1. scandium zirconium magnesium nitride (ScZr2MgN) (space group No. 123): DFT-PBEsol density of states within about 0.2 eV of the Fermi energy 0.479 states/eV per atom, G_Hill 81.63 GPa, E_VRH 200.3 GPa, elastic modulus C11 256.2 GPa, elastic modulus C12 73.85 GPa, elastic modulus C13 61.21 GPa
2. In-Bi compound InBi (space group No. 129): DFT-r2SCAN formation energy per atom 0.0 eV/atom